Computed values

the aqueous cleavage of the Si-N bond of Si(OPO(OH)2)(OH)2-NHSiH3 (a cluster model of nitride in phosphoric acid) by two HF, 3 further explicit waters, etchant at 1 mol/L, its parts already together, associative path / LC-ωPBE-D3(BJ)/SMD//B3LYP-D4 (remark: this method missed its lab check) / Gibbs energy of the product complex relative to the separated reactants (25 °C) -85.3 kJ/mol